Nb2Mo3 (space group C2/m)
functional: SevenNet-0 (machine-learned potential)
volume per atom: 16.8 Å³ per atom

orthorhombic CoFe (space group Cmmm, #65), (100) slab, thickness t = 5.6 Å
functional: DFT (PBEsol)
electronic density of states near the Fermi level (within about 0.2 eV): 1.153 states/eV per atom
spin polarisation near the Fermi level: -60.45 %
largest single-site spin moment (m_max): 2.896 Bohr magnetons

2H-PbI2, ultrathin sheet, 2 monolayers
functional: PBE+D3(BJ)
ionisation energy: 6.24 eV

rhombohedral CdZn4S4Te (space group R3m, #160)
functional: Stillinger-Weber (force field)
volume per atom: 22.6 Å³ per atom